tetragonal Au₄Ag in I4/mmm, neutral Ag-on-Au antisite (AgAu) (next to 4 Ag and 8 Au), 25-atom simulation cell / r2SCAN+SOC / density of states within about 0.4 eV of the Fermi level 0.254 states/eV per atom